Cs$_2$PdHgBr$_6$ (I4/mmm); PBEsol; onset of strong absorption (10 per μm) 0.815 eV; refractive index at 589 nm 2.234; refractive index at 193 nm 2.100; extinction coefficient at 193 nm 0.718
RbCl$_2$ (I4/mmm); BEEF-vdW; hole mass (harmonic mean over directions) 2.216 m_e
MgNi$_5$Sn (P4/mmm); BLYP; formation energy -0.08 eV per atom
GdNiBi$_2$ (P4/nmm); PBEsol; density of states within about 0.2 eV of the Fermi level 0.717 states/eV per atom; spin polarisation near the Fermi level -15.56 %; largest spin moment on one atom 6.763 μB
Cd3Pb3Se2Te4 (Cm), on the lattice of Cd3Hg3Se2Te4; HSE06; calculated band gap 1.24 eV
MnPtTe (R3m), -1% uniaxial deformation along [1$\bar{1}$00]; PBEsol; net magnetic moment 0.00 μB per atom
C$_4$H$_6$N$_6$S$_3$ (C2/c); PBEsol+D3(BJ); hole mass (harmonic mean over directions) 1.995 m_e
Mg$_6$Si$_2$NF (Fm$\bar{3}$m), ε$_{biax}$ = +1.6% in the (111) plane, all other strains zero; LDA; energy relative to the unstrained cell 4.144 meV/atom; mean in-plane stress, positive in tension 2.797 GPa